Computed values

orthorhombic CaAgScS₃ (space group Cmcm)
functional: DFT-r2SCAN
average Bader volume per Ag atom: 17.9 Å^3
average Bader volume per Ca atom: 13.9 Å^3
average Bader volume per Sc atom: 10.5 Å^3
average Bader volume per S atom: 26.7 Å^3

tetragonal Ag₂AuZn (space group I4/mmm)
functional: DFT-r2SCAN
average Bader volume per Ag atom: 16.7 Å^3
average Bader volume per Au atom: 20.5 Å^3
average Bader volume per Zn atom: 11.8 Å^3

monoclinic LiGe₂O₂(AsO₄) (space group C2/c)
functional: DFT-r2SCAN
average Bader volume per Li atom: 3.1 Å^3
average Bader volume per Ge atom: 7.6 Å^3
average Bader volume per As atom: 13.1 Å^3
average Bader volume per O atom: 14.2 Å^3

orthorhombic Y₂Zn₃Ge (space group Fmmm)
functional: DFT-r2SCAN
average Bader volume per Y atom: 16.3 Å^3
average Bader volume per Zn atom: 20.2 Å^3
average Bader volume per Ge atom: 26.1 Å^3

monoclinic Ba₃Ga₄Sn₇ (space group C2/m)
functional: DFT-r2SCAN
average Bader volume per Ba atom: 27.8 Å^3
average Bader volume per Ga atom: 23.7 Å^3
average Bader volume per Sn atom: 31.4 Å^3

tetragonal La₅InTe₈ (space group I4̄)
functional: r²SCAN+rVV10
average Bader volume per La atom: 23.2 Å^3
average Bader volume per In atom: 26.4 Å^3
average Bader volume per Te atom: 39.3 Å^3

rhombohedral AgAsSe₂ (space group R3̄m)
functional: DFT-r2SCAN
average Bader volume per Ag atom: 19.2 Å^3
average Bader volume per As atom: 17.8 Å^3
average Bader volume per Se atom: 24.4 Å^3

tetragonal Ba₂CuO₂Se (space group P4/mmm)
functional: DFT-r2SCAN
average Bader volume per Ba atom: 23.9 Å^3
average Bader volume per Cu atom: 12.0 Å^3
average Bader volume per O atom: 12.7 Å^3
average Bader volume per Se atom: 35.5 Å^3

Fe2Pd8Sb (space group C2/m)
functional: DFT-r2SCAN
average Bader volume per Fe atom: 10.7 Å^3
average Bader volume per Pd atom: 15.9 Å^3
average Bader volume per Sb atom: 17.1 Å^3

hexagonal scandium monoxide (ScO) (space group P6₃/m)
functional: DFT-r2SCAN
average Bader volume per Sc atom: 13.4 Å^3
average Bader volume per O atom: 17.4 Å^3

monoclinic MnNiP (space group P2₁/m)
functional: DFT-r2SCAN
average Bader volume per Mn atom: 10.2 Å^3
average Bader volume per Ni atom: 10.7 Å^3
average Bader volume per P atom: 15.3 Å^3

tetragonal La₄Sn₂C (space group I4/mmm)
functional: DFT-r2SCAN
average Bader volume per La atom: 25.5 Å^3
average Bader volume per Sn atom: 51.0 Å^3
average Bader volume per C atom: 18.1 Å^3